First-principles data

With DFT-LDA, we obtain for Re substituting for Mg in wolframite-type MgWO4 (P2/c) (1 in 4) (remark: doubtful: it includes the strain energy of another functional's geometry) a ΔE_sub of 6.16 eV.
Calculations on the (110) surface of HfTaAg (P4/nmm) (14.4 Å film) with r²SCAN yield a surface energy per unit area of 1.91 J/m2.